Calculated properties

MoC (P-6m2, hexagonal), La_Mo, chemical potentials bounded by the elemental phases or spontaneous vacancy formation, competing compounds not considered by DFT (r2SCAN) (remark: not checked against measurements) -> solution energy (Mo-rich, La from bulk La) 6.13 eV, solution energy (C-rich, La from bulk La) 5.70 eV
WC (P-6m2), Os on C's site by DFT (r2SCAN) (remark: not checked against measurements) -> solution energy (against bulk Os and diamond) 8.62 eV
V2N (P-31m), Au incorporated on the N sublattice, lowest-energy inequivalent site by RPBE on r2SCAN geometries (remark: not checked against measurements) -> solution energy (against bulk Au and N2) 7.26 eV
Mo atom dissolved interstitially in amorphous As2Se3, total charge +1, E_F halfway between the band edges, sample mean over cells with the metal at each cell's lowest-energy site by DFT (r2SCAN) (remark: not checked against measurements; a learned potential made the glass; the guest binds to a flaw of the glass in some cells) -> solution energy (against bulk Mo) -0.16 eV, solution energy (against a free Mo atom) -5.77 eV
Ni2Si (Pnma, orthorhombic), In_Si, chemical potentials bounded by the elemental phases or spontaneous vacancy formation, competing compounds not considered by PBEsol on r2SCAN geometries (remark: not checked against measurements) -> solution energy (Ni-rich, In from bulk In) 0.16 eV, solution energy (Si-rich, In from bulk In) 2.03 eV
RuSi (Pm-3m, cubic), Br_i, energetically most favorable site, gaseous Br2 as the Br reservoir by RPBE on rescaled r2SCAN geometries (remark: not checked against measurements; the small cell strains the interstitial, raising its energy) -> solution energy (without zero-point energy) 10.32 eV, solution energy (with zero-point energy from r2SCAN) 10.35 eV
Mo atom dissolved interstitially in amorphous MgAl2O4, total charge +2, E_F halfway between the band edges, sample mean over cells with the metal at each cell's lowest-energy site by HSE06 on r2SCAN geometries (remark: not checked against measurements; a learned potential made the glass) -> solution energy (against a free Mo atom) -2.66 eV
MoN (Pnma, orthorhombic), In_N by PBEsol on r2SCAN geometries (remark: not checked against measurements; the perfect host can distort, which makes this less sure) -> solution energy (against bulk In and N2) 9.17 eV
Co atom dissolved interstitially in amorphous Zn2SiO4, in the 0 charge state, mean over the most stable site of each cell by HSE06 on r2SCAN geometries (remark: not checked against measurements; a learned potential made the glass; charge or spin leaves the guest in some cells; an electronic state is unsure) -> solution energy (against a free Co atom) -2.58 eV
IrO2 (P4_2/mnm, tetragonal), Cl bound to the O vacancy, 3 Ir and 5 O around the Cl atom, energy to form the vacancy counted, Cl2 gas as the Cl source, removed O placed in a pure O reservoir by DFT (r2SCAN) (remark: not checked against measurements) -> solution energy (without zero-point energy) 3.07 eV, solution energy (with zero-point energy) 3.12 eV
IrSi (Pnma), Fe on Si's site by DFT (r2SCAN) (remark: not checked against measurements) -> solution energy (against bulk Fe and bulk Si) 2.36 eV
ZrB2 (P6/mmm, hexagonal), Cd_B, chemical potentials bounded by the elemental phases or spontaneous vacancy formation, competing compounds not considered by DFT (r2SCAN) (remark: not checked against measurements; may not be converged with the cell's size) -> solution energy (Zr-rich, Cd from bulk Cd) 4.74 eV, solution energy (B-rich, Cd from bulk Cd) 6.34 eV
Hf (P6_3/mmc, hexagonal), Na_Hf by DFT (r2SCAN) (remark: not checked against measurements) -> solution energy (against bulk Na) 1.96 eV
Co atom dissolved interstitially in amorphous Al2SiO5, total charge +3, E_F halfway between the band edges, sample mean over cells with the metal at each cell's lowest-energy site by PBEsol on r2SCAN geometries (remark: not checked against measurements; a learned potential made the glass; charge or spin leaves the guest in some cells; this method may prefer other sites) -> solution energy (against bulk Co) 5.00 eV, solution energy (against a free Co atom) -0.82 eV
CuAl2 (I4/mcm, tetragonal), Bi_Cu, chemical potentials bounded by the elemental phases or spontaneous vacancy formation, competing compounds not considered by DFT (r2SCAN) (remark: not checked against measurements) -> solution energy (Cu-rich, Bi from bulk Bi) 3.70 eV, solution energy (Al-rich, Bi from bulk Bi) 3.21 eV
Ti5Si3 (P6_3/mcm, hexagonal), K_Si, chemical potentials bounded by the elemental phases or spontaneous vacancy formation, competing compounds not considered by RPBE on r2SCAN geometries (remark: not checked against measurements) -> solution energy (Ti-rich, K from bulk K) 6.11 eV, solution energy (Si-rich, K from bulk K) 8.11 eV
TiSi2 (Cmcm, orthorhombic), Mo_i by RPBE on r2SCAN geometries (remark: not checked against measurements) -> solution energy (against bulk Mo) 3.33 eV
amorphous SiO2 of ordinary density, built by bond switching, one HCl molecule, at one cell's lowest site, centred 3.18 Å from the nearest atom of the undisturbed glass, closest contact H to O 1.93 Å by r2SCAN+rVV10 (remark: not checked against measurements; the glass is a bond-switching model) -> solution energy (from the free gas, negative if bound) -0.45 eV, zero-point correction to the solution energy 0.05 eV
amorphous-phase As2Se3, one Ar atom, lowest-energy site in one cell, centered 2.83 Å from the nearest atom of the pristine glass, shortest contact Ar–Se 3.26 Å by r2SCAN+rVV10 (remark: not checked against measurements; a learned potential made the glass) -> solution energy (from the free gas, negative if bound) -0.02 eV, zero-point correction to the solution energy 0.01 eV
an extra Co atom in amorphous MgSiO3, charge +3, Fermi level at mid-gap, mean over cells' lowest sites by HSE06 on r2SCAN geometries (remark: not checked against measurements; a learned potential made the glass) -> solution energy (against a free Co atom) -0.64 eV
Ru atom dissolved interstitially in amorphous Ge2As3Se5, total charge +4, E_F halfway between the band edges, sample mean over cells with the metal at each cell's lowest-energy site by r2SCAN+rVV10 on r2SCAN geometries (remark: not checked against measurements; a learned potential made the glass; charge or spin leaves the guest in some cells; the guest binds to a flaw of the glass in some cells) -> solution energy (against bulk Ru) 3.49 eV, solution energy (against a free Ru atom) -3.18 eV
an extra Sb atom in amorphous AlN, charge +3, Fermi level at mid-gap, mean over cells' lowest sites by DFT (r2SCAN) (remark: not checked against measurements; a learned potential made the glass) -> solution energy (against bulk Sb) 4.93 eV, solution energy (against a free Sb atom) 2.39 eV
Ru2Al3 (I4/mmm, tetragonal), W_Ru by optB86b-vdW on r2SCAN geometries (remark: not checked against measurements) -> solution energy (against bulk W and bulk Ru) 2.37 eV
TaSi2 (P6_222, hexagonal), P bound to the Si vacancy, P with 5 Ta and 7 Si neighbors, incl. vacancy formation, μ_P from PH3 with H2 released, μ_Si from pure Si by DFT (r2SCAN) (remark: not checked against measurements) -> solution energy (without zero-point energy) 0.07 eV, solution energy (with zero-point energy) -0.12 eV